Simulation summary

the gas-phase protolysis Ti(N(CH3)2)2Cl2 + HCl → Ti(N(CH3)2)Cl3 + HN(CH3)2 was studied in CCSD(T)//ωB97X-D3(BJ) (remark: the same calculation in ωB97M-V missed its lab check on transition metals' reaction enthalpies), where its 298 K reaction enthalpy equals -40.3 kJ/mol. Within r²SCAN with a full core hole, the mean spectrum of 8 random O atoms in amorphous Ga-Zn oxide (Ga:Zn = 1:1) (defect-free, quenched sample 7, 1 eV broadening, energy scale calibrated to ZnO's measured peak) (remark: not checked against measurements; a learned potential made the glass) is found to have a maximum cross section σ_max of the sole O K-edge absorption peak of 1.11 Mb. Within PBEsol ΔSCF on r²SCAN+rVV10 geometries, a Br atom (bonded to Br; accepting an H bond from O) of intact adsorbed Br2 on hydroxylated (-111) face of monoclinic-phase HfO2 bearing 2.3 terminal and 2.3 bridging OH groups per square nanometer (at a coverage of 0.76/nm²) (remark: not checked against measurements) is found to have a Br 3d5/2 core-electron binding energy shift (ΔCEBE) relative to Br bound to Br in an isolated Br2 molecule of -2.99 eV. Within DFT-HSE06, a defect pair of a substitutional S impurity at the C site and the Si vacancy in 4H-SiC (4H polytype, charge 0, spin 1, on the hexagonal site of C and the hexagonal site of Si, about Cs symmetry, nucleus: C with 3 Si at 1.82 Å, 3.33 Å from the atom with the most spin) is found to have a smallest-magnitude principal value of the ¹³C hyperfine tensor of 32.8 MHz, an A(¹³C) principal value (second largest in magnitude) of 33.7 MHz, a principal ¹³C hyperfine coupling constant of largest magnitude of 92.0 MHz and a part of the ¹³C hyperfine constant a_iso due to core-electron spin polarization of -22.5 MHz. interstitial H near the interface of SiO2 on Si(001) (2.7 Å into the amorphous SiO2 from interface 1, bonded to 1 O at charge +1, bonded to 1 Si at charge -1, Fermi level at the VBM of Si, against H2 molecules) was studied in HISS (remark: one site in one model; its depth differs with its charge; not checked against measurements), where its E_form(q = +1) equals 0.85 eV. Within PBEsol on r²SCAN geometries, vacancy-mediated migration of In in TiC in Fm-3m (substitutional on the C site, paired with V_C) (remark: not checked against measurements) is found to have a vacancy–solute binding energy, positive for attraction of 0.12 eV. A substitutional Au impurity at the Zn site in zinc-blende ZnS (ground-state structure at each charge state q) was studied in DFT-r2SCAN (remark: the spin is unsure; not checked against measurements), where its (1+/0) CTL above the VBM equals 0.03 eV, its pressure coefficient of the (+1/0) transition level relative to the valence band maximum equals -9 meV/GPa and its pressure coefficient of the depth of the (+1/0) charge transition level below the conduction band edge equals 68 meV/GPa. Within HSE06 ΔSCF on r²SCAN geometries, a defect pair of a substitutional Y impurity at the Al site and the Al vacancy in wurtzite AlN in P63mc (charge -3, atom: N with 3 Al at 1.77 to 2.13 Å and 1 Y at 2.08 Å, 2.1 Å from the defect) (remark: such values missed their lab check) is found to have a ΔBE(N 1s) vs. defect-free bulk of -2.99 eV. Mg_Ga near the Al2O3/GaN(0001) interface (0.6 Å deep in GaN, interface 1, Ga-face (0001) GaN/Al2O3) was studied in DFT-HSE06 (remark: one site in one model; this method missed its lab check), where its Fermi level position above the GaN VBM where the stable charge state changes between 0 and -1 equals 0.19 eV. A substitutional Pd impurity at the Si site in Ti3SiC2 in P63/mmc was studied in DFT-r2SCAN, where its Bader charge on Pd equals -1.15 e, its Pd magnetic moment equals 0 Bohr magnetons, its relaxation volume equals 6.2 Å³, its nearest Pd–Ti separation equals 2.77 Å and its nearest Pd–Si separation equals 2.79 Å. the aqueous conversion of [B(H2PO4)2(OH)(H2O)] (tetrahedral, singlet, ligand bound by 2 phosphoryl O, protonated at phosphoryl O ×4) to [B(H2PO4)2(OH)] (trigonal planar, singlet, ligand bound by 2 phosphoryl O, protonated at phosphoryl O ×4) (balanced by liquid water; ligand, in any protonation state: phosphate) was studied in PBE0-D3(BJ)/SMD//B3LYP-D4 with no outer waters (remark: not checked against measurements), where its ΔG°(25 °C) equals 7.3 kJ/mol. The band of the antisymmetric deformation of CH3 bonded to Si (6 modes per cell) at the reacting site after the step O-H* + SiMe3(NMe2) → O-SiMe3* + HNMe2 on α-quartz SiO2(10-10), vicinal silanol density 7.6 nm⁻² (cell covering 1.3 square nanometres) was studied in DFT-PBEsol (remark: such values missed their lab check in r2SCAN+rVV10; the product may have lower forms), where its intensity-weighted ⟨ν̃_harm⟩ equals 1389 cm^-1. Within HSE06 on r²SCAN geometries, a Zn atom (neighbours O at 1.87, 1.98, 2.00 and 2.47 Å; nearest metal Zn at 2.87 Å; 3.32 Å from the defect) at an O vacancy (charge +2; the missing O was bonded to 3 Ga; nearest metals Ga at 2.3 Å, Ga at 2.3 Å, Ga at 2.9 Å, Ga at 3.0 Å and Zn at 3.3 Å) in amorphous oxide of Ga and Zn in the atomic ratio 5:1 (remark: such values missed their lab check; a learned potential made the glass; includes a lasting rearrangement of the glass) is found to have a ⁶⁷Zn quadrupole coupling constant (C_Q) of 42.4 MHz and an EFG asymmetry parameter η of 0.67. Within DFT-HSE06, a defect pair of substitutional As and substitutional Be in cubic diamond (C) (charge 0, spin 1/2, about C3v symmetry, nucleus: C with 4 C at 1.52 to 1.55 Å, 2.71 Å from the atom with the most spin, mean of 3 alike) is found to have a ¹³C Fermi contact term a of 8.16 MHz, a dipolar part of the ¹³C hyperfine interaction, (A∥ − A_iso)/2 of 2.05 MHz, a net unpaired spin inside the atomic Voronoi polyhedron of 0.014 electrons, a s-projected spin magnetization within the atom's PAW sphere of 0.001 electrons and a p-orbital spin population in the atom's PAW sphere of 0.009 electrons. the gas-phase dissociative electron attachment e⁻ + BMe2(tBu) → BMe(tBu) + CH3⁻ was studied in CCSD(T)//ωB97X-D3(BJ) (remark: not checked against measurements), where its Eth (thermochemical, 0 K) equals 4.33 eV. the reaction CH3CH2I* → C2H5* + I* on Mo(110) precovered with 10.7 F per nm² (1.12 nm² cell) was studied in harmonic transition-state theory on optB88-vdW//rev-vdW-DF2 (remark: the same calculation in rev-vdW-DF2 missed its lab check on clean surfaces' barriers; the layer rearranges into a higher form than its reference, and a lower one may exist; the layer has a lower arrangement that the search missed; further bonds break past the saddle), where its log10 of the backward rate constant in site⁻¹ s⁻¹ at 300 °C and unit coverages equals -0.9. CdI2-type ZnCl2 antiparallel bilayer on the sliding pathway from AbC AcB to AbC BaC (anion positions in capital letters, lowest atomic plane first) was studied in r²SCAN+rVV10 (remark: not checked against measurements), where its shift in the vacuum electrostatic potential step, Δ(V_above − V_below) equals 5.0 mV, its switchable P_2D (half the absolute change in vertical dipole per area) equals 0.022 pC/m, its Eb equals 12.74 meV/Å², its 2D elastic tensor component C11 of one layer equals 47.6 N/m and its 2D elastic tensor component C12 of one layer equals 17.4 N/m. Within r²SCAN+rVV10, the band of the symmetric W-C stretch of C bonded to O and W (one mode per cell) at the reacting site after the step W(CO)6 → W(CO)5* + CO* on bare Ru(0001) surface (cell covering 1.0 square nanometres) (remark: not checked against measurements; the product may have lower forms) is found to have an IIR per cell (E ⊥ surface) of 5.6 km/mol. Within transition-state theory on HSE06-D3(BJ)//r²SCAN+rVV10 with a ωB97M-V cluster correction, the reaction Si-H* + AlMeCl2 → Si-AlCl2* + CH4 (ligand exchange on a hydrogen-ended surface) on H-terminated Si(100)-(2×1) with one H per dimer atom (calculated in a cell of 1.18 square nanometers) (remark: not checked against measurements) is found to have a base-10 log of the elementary-step rate constant, in s⁻¹, from the adsorbed initial state at 300 °C of -2.0 and a base-10 log of the elementary-step rate constant, in s⁻¹, from the adsorbed initial state at 400 °C of 0.1. aniline adsorbed on bare β-Si3N4(10-10) (molecular adsorption, coverage 0.76 nm⁻²) was studied in RPBE-D3//r²SCAN+rVV10 (remark: not checked against measurements; at best metastable, as a reacted form is lower in r2SCAN+rVV10; a bond of the surface opens), where its adsorbate binding energy Eb (more negative = stronger binding) equals -2.28 eV. An isolated 1.3 nm thick (0001) slab of TaN in P-6m2 (9 atomic layers thick, Ta-terminated top and bottom, top side covered with 6.7 ordered Cl adatoms per nm², current in the [11-20] direction at 300 K) was studied in PBEsol + non-self-consistent spin-orbit coupling on rescaled r²SCAN geometries (remark: not checked against measurements; a slightly lower magnetic state may exist; the adsorbed atoms are so close that they probably repel and overlap), where its ballistic conductance per unit width equals 4.52 G₀/nm, its specific ballistic conductance Gb/A equals 0.271 ×10¹⁵ S/m², its ballistic conductance per unit area relative to bulk equals 14.3 and its σ/σ_bulk in the constant relaxation time approximation with τ = τ_bulk equals 12.8. Within r²SCAN+rVV10, the reaction Ga* + 3 F* + 2 HCOOH(g) → GaF(HCOO)2(g) + 2 HF(g) at the added Ga atom (originally bonded to 6 F) on GaF3(01-12) with an extra GaF3 formula unit (simulation cell with a 2.01 nm² cross-section parallel to the surface) (remark: this method missed its lab check on which materials etch) is found to have an overall reaction energy per removed atom of 2.39 eV. A substitutional Ba impurity at the W site in WO3 in P21/c was studied in DD-RSH-CAM (remark: a further charge may be stable), where its highest stable charge state equals 0.00 e and its lowest stable charge state equals -4 e. Within PBEsol on r²SCAN geometries, interstitial F (0.6 Å outside the electrode's outer plane; nearest its centre are F at 0.0 Å, Ti at 2.0 Å and Ti at 2.1 Å) in a stack of monoclinic HfO2(010) between TiN(001) electrodes with 7.5 more O per nm² (remark: atoms' shifts narrowly missed their lab check; one small model of the interface; includes a wider rearrangement of the stack; atoms move off their sites) is found to have an initial-state Ti 2p BE with the defect minus that without it, for one atom 2.0 Å from the defect center of -0.31 eV, an initial-state Ti 2p BE with the defect minus that without it, for one atom 2.1 Å from the defect center of 0.01 eV, a defect-induced initial-state N 1s binding-energy shift for one atom 2.4 Å from the defect center (lower-valued of 2 site types at that distance) of -0.56 eV, a change in N 1s binding energy on introducing the defect (initial-state model, single atom, higher in value of 2 kinds of site 2.4 Å from the defect centre) of -0.12 eV, an initial-state Ti 2p BE with the defect minus that without it, for one atom 2.5 Å from the defect center of -0.32 eV and a defect-induced initial-state O 1s binding-energy shift for one atom 2.5 Å from the defect center (lower-valued of 2 site types at that distance) of -0.21 eV.